First-principles data

## InGaZnO₄ with an amorphous structure, O atom (neighbours Ga at 1.86 Å (which has 4 O), Zn at 1.92 Å (4 O), In at 2.15 Å (5 O), Zn at 2.38 Å (5 O)), quenched, defect-free, sample ID 7, 1 eV broadening applied, energy calibrant: measured ZnO peak
r2SCAN with a full core hole results
remark: such values missed their lab check; a learned potential made the glass
O K-edge absorption threshold (taken at a cross-section of 0.25 Mb): 532.35 eV
center of gravity of the O K-edge absorption from 528 to 548 eV: 538.35 eV
position of the 1st of 3 absorption peaks at the O K edge: 535.0 eV
O K-edge NEXAFS peak energy (2nd peak out of 3): 537.3 eV
E_peak (O K-edge absorption, peak 3 of 3): 540.9 eV